Computed values

low-density a-InGaZnO4 model with ρ = 5.53 g·cm⁻³, Zn atom (bonded to 4 O; 3.50 Å from the defect) at an O vacancy holding one H (charge -1; as H on metal; the missing O was bonded to 2 In and 1 Ga; nearest metals Ga at 2.0 Å, In at 2.6 Å, In at 2.9 Å, Ga at 2.9 Å and Zn at 3.3 Å) by DFT (r2SCAN) (remark: not checked against measurements; a learned potential made the glass; metals trap two of the electrons, and in HSE06 such forms are almost never as stable as charge +1; without the cell's charged background, about 0.2 eV higher per unit of positive charge; with the core hole its sign may differ) -> Zn 1s BE shift (initial state only) vs. mean Zn BE of the defect-free film 0.35 eV, defect-induced initial-state shift in the Zn 1s binding energy of the same atom 0.23 eV